When a neutral missing Ge atom in Co6Al5Ge in #65 (germanium-rich environment) is calculated with DFT (r2SCAN) (remark: ends as Co on Ge's site beside a vacancy of Co), the energy of formation with atoms fixed at their unrelaxed positions is 3.01 eV and the total magnetic moment change ΔM is 2.1 Bohr magnetons.
When a neutral missing Sr atom in Sr2Sc2(B2O5)(BO3)2 in #2 (strontium-rich environment) is calculated with DFT (r2SCAN), the energy of formation with atoms fixed at their unrelaxed positions is 11.18 eV and the total magnetic moment change ΔM is 2 Bohr magnetons.